{"compound": "perovskite CaTiO₃:Sr,Zr (4 Sr_Ca + 4 Zr_Ti per 8 f.u.)", "system": "single quasirandom configuration, fully relaxed at zero pressure", "method": "LDA", "remark": "not checked against measurements; the perovskite cell's tilts and polarity may come from its cation order", "energy with respect to 0.5 CaTiO₃ + 0.5 SrZrO₃ in their perovskite phases [meV per formula unit]": 130.7}